First-principles data

[r2SCAN] InGaZnO₄ with an amorphous structure, Ga atom (bonded to 4 O; 3.57 Å from the defect) at interstitial H (charge +1; as a hydroxyl; nearest metals Ga at 2.4 Å, Ga at 2.6 Å, In at 2.7 Å, In at 2.8 Å and In at 2.8 Å) (remark: not checked against measurements; a learned potential made the glass; without the cell's charged background, about 0.2 eV higher per unit of positive charge; with the core hole its sign may differ): ΔE_B(Ga 1s, initial state) with respect to the pristine-film Ga average = -0.29 eV, Ga 1s BE shift (initial state only, same atom, defective minus pristine) = 0.12 eV